First-principles data

With HSE06 ΔSCF, we obtain for a Hf atom (bonded to 7 O at 1.96 to 2.40 Å; bonded to the added O; 0.1 Å into the amorphous SiO2 from the interface) at interstitial O (charge -2; 1.4 Å into the amorphous SiO2 from the interface) in a stack of amorphous HfO2 on an amorphous SiO2 substrate (remark: atoms' shifts narrowly missed their lab check; one small model of the interface; includes a wider rearrangement of the stack; the frozen core made Hf's shifts 21% too large in test molecules) an EB(Hf 4f, with defect) − EB(Hf 4f, same atom without defect) of -0.62 eV. Calculations on a Hf atom (bonded to 5 O at 2.03 to 2.76 Å; 1.8 Å from the defect's centre; 0.5 Å into the amorphous HfO2 from the interface) at an O vacancy (charge -2; 0.5 Å into the amorphous HfO2 from the interface) in a stack of amorphous HfO2 on amorphous Al2O3 with r2SCAN ΔSCF on HSE06 geometries (remark: atoms' shifts narrowly missed their lab check; one small model of the interface; includes a wider rearrangement of the stack; the frozen core made Hf's shifts 21% too large in test molecules) yield a Hf 4f XPS peak shift toward higher binding energy from the average position inside the amorphous HfO2 before the defect is introduced of -1.02 eV.